DFT results

Formula  Space group  Functional  Formation energy per atom [eV per atom]  experimental value
orthorhombic Ba₂MoO₅  Pnma  r2SCAN+rVV10  -2.9  -
Li6CoAl3  Pmm2  GGA-PBE  -0.2  -
orthorhombic Li₃MnRb₂S₄  Ibam  r²SCAN  -1.3  -
PdCuSn  P63/mmc  r²SCAN  -0.2  -
triclinic Cl₆O₂S₂  P-1  r2SCAN+D4  -0.6  -
cubic Cu₃Lu₃Sb₄  I-43d  r2SCAN+rVV10  -0.7  -
monoclinic Fe₂NaO₆Tl  P2₁  r2SCAN+U  -1.3  -
tetragonal Au₂Mg  I4/mmm  r²SCAN  -0.5  -
tetragonal Li₂MnN₂  I-42d  r²SCAN  -0.6  -
α-beryllium sulfate  -  r²SCAN  -2.0  formation enthalpy -288.05 kcal/mol, or -2.0818 eV/atom (α, 298 K)
monoclinic BiCsInSb  C2/m  r2SCAN+rVV10  -0.4  -
tetragonal CaO₄Pt₂  I4₁/a  r²SCAN  -1.4  -
tetragonal Au₂Mn₆Sn  I4/mmm  r²SCAN  -0.2  -
monoclinic CdMg₄S₅  C2/m  r2SCAN+rVV10  -1.5  -
trigonal MoSbTe₆Ti₂  P-3m1  LDA  -0.5  -
Zr3I5Cl  P21/m  r2SCAN+rVV10  -1.2  -
monoclinic FeMnO₆Sm₂  P2₁/c  r²SCAN  -2.9  -
Ni2In-type FeGeNi  -  r²SCAN  -0.1  -
monoclinic Cl₄OTaTl  C2/m  r2SCAN+rVV10  -1.9  -
tetragonal Co₂Ge₂Zr  I4/mmm  r²SCAN  -0.4  -
orthorhombic CrGaSe₃  Pnma  r²SCAN  -0.8  -
orthorhombic FeO₂Pb  Imma  r2SCAN+U  -1.3  -
kaliochalcite (Cu₂H₃KO₁₀S₂)  -  r²SCAN  -1.3  -
monoclinic potassium germanium chloride  P2₁/m  r²SCAN  -1.5  -